Simulation summary

Cu3Au-type HfIr3, neutral v_Ir defect, 32-atom supercell by PBEsol -> density of states within about 0.4 eV of the Fermi energy 0.783 states/eV per atom
Cu6GeSn (No. 25) by AM05 -> density of states within about 0.4 eV of the Fermi energy 0.249 states/eV per atom
MoN2V (No. 187) by LDA -> density of states within about 0.4 eV of the Fermi energy 0.476 states/eV per atom
tantalum monoboride (No. 63), neutral v_B defect, 28-atom supercell by PBEsol -> density of states within about 0.4 eV of the Fermi energy 0.263 states/eV per atom
MoTe4W (No. 31) by r2SCAN+rVV10 -> density of states within about 0.4 eV of the Fermi energy 0.251 states/eV per atom
Hf3S3Se2Te (No. 12) by LDA -> density of states within about 0.4 eV of the Fermi energy 0.164 states/eV per atom
CoSiTi (No. 157), neutral v_Co defect, 27-atom supercell by r²SCAN -> density of states within about 0.4 eV of the Fermi energy 0.623 states/eV per atom
N3NbTi2 (No. 71) by PBEsol -> density of states within about 0.4 eV of the Fermi energy 0.440 states/eV per atom